Computed values

We ran the learned potential PET-MAD on NaZnAl (space group Imma) and found that its energy of the lowest competing structure found in a search relative to this crystal is -31 meV per atom.

When IrY$_{4}$ (space group P4/nbm, no. 125) is calculated with the learned potential PET-MAD, the energy of the lowest competing structure found in a search relative to this crystal is -97 meV per atom.